Computed values

amorphous SiBCN (hydrogen content 8 at.%, cell composition Si28B24N54C8H10), reaction Si-C + HF → Si-F + H-C of one molecule with one Si-C bond, scissile bond of 1.98 Å chosen to give a low-energy transition structure, attacked Si center bearing 3 N and 1 C, departing C bearing 1 B and 3 Si, angled 97°, 102° and 136° from that bond by r2SCAN+rVV10 (remark: this method missed its lab check on reaction energies; the glass is a bond-switching model; other bonds change too; this glass's gap and easiest reactions may be those of defects; the molecule splits at another bond first) → reaction energy (from the free gas and the empty glass, negative if favourable) 1.08 eV
complex of Ta(C2H5)I4 with Zn(C2H5)I formed when TaI5 and Zn(C2H5)2 exchange ligands in the gas phase, multiplicity: singlet by ωB97X-D3(BJ) → I-Zn Mayer bond order (longer additional bond between the two reactants) 0.41, total Hirshfeld charge on the first reactant's atoms 0.00 e
Bi ad-cluster of 6 atoms on Ti(0001), no reaction with the surface by PBEsol (remark: the same calculation in r2SCAN+rVV10 missed its lab check; a larger cell may hold a lower, longer shape; the program warned about an electronic state; the slab's magnetism may be an artefact) → energy of the heaped or upright form less the flat-lying form 6.06 eV
gaseous YCl2(NEtMe) by PBE0-D3(BJ) → Y-Cl distance (centre to ligand) 2.471 Å, Y-N distance (centre to ligand) 2.100 Å, intrinsic atomic orbital charge on the central Y 1.27 e, Bader charge on the central Y 2.12 e
TiSi2 (titanium disilicide) (space group #70), off-stoichiometric, +0.2 at.% Si, cell setting with c > b > a by r2SCAN + dilute-defect thermodynamics (remark: this method missed its lab check on diffusion in compounds) → effective activation energy at 300 °C of diffusion by the Si vacancy, formation plus migration (along c) 4.28 eV, effective activation energy at 300 °C of diffusion by the Ti vacancy, formation plus migration (along c) 4.30 eV, effective activation energy at 300 °C of diffusion by the Si interstitial, formation plus migration (along c) 1.66 eV, effective activation energy at 300 °C of diffusion by the Ti interstitial, formation plus migration (along c) 6.94 eV
amorphous SiO2 surface with an OH density of 4.1 nm⁻², reaction O-H* + SiMe3(NHSiMe3) → O-SiMe3* + SiMe3(NH2) (SiMe3(NHSiMe3) = hexamethyldisilazane), 1.45 nm² supercell, gas pressure 10 Pa by transition-state theory on rev-vdW-DF2//r2SCAN+rVV10 (remark: this method missed its lab check on sticking probabilities; one patch of a glass that a learned potential made; the reference surface relaxed to a lower form; the slab has a lower form) → log10 of the net rate per site in s⁻¹, ignoring competing reactions (150 °C) 1.7, log10 of the net rate per site in s⁻¹, ignoring competing reactions (250 °C) 0.7, log10 of the net rate per site in s⁻¹, ignoring competing reactions (350 °C) 0.1, log10 of the net rate per site in s⁻¹, ignoring competing reactions (450 °C) -0.4
the reaction EtCpH* → (EtCp)* + H* on Ir(111), EtCpH: 1-ethylcyclopentadiene by rev-vdW-DF2 → C-H distance in the transition state (breaking bond) 1.47 Å, magnitude of the transition state's imaginary frequency (rigid slab) 739 cm-1, net Bader charge on the adsorbate in the transition state -0.02 e, zero-point correction to the forward barrier -0.13 eV
MgO with a hydroxylated (111) face carrying bridging OH at an areal density of 13.1 nm⁻², surface O atom (bonded to H and 3 Mg, and to Al of the adsorbate; donating 2 H bonds to O; 0.3 Å above the adsorbate-free surface's top heavy atom) beside intact adsorbed AlMe2Cl, at a coverage of 1.09/nm² by HSE06 ΔSCF on r2SCAN+rVV10 geometries (remark: its lab check passed, but had no case like this) → core-level O 1s binding energy (from the vacuum level of the adsorbate-free surface, calibrated to one measured line) 534.94 eV, core-level O 1s binding-energy shift (relative to the substrate's own line) 2.85 eV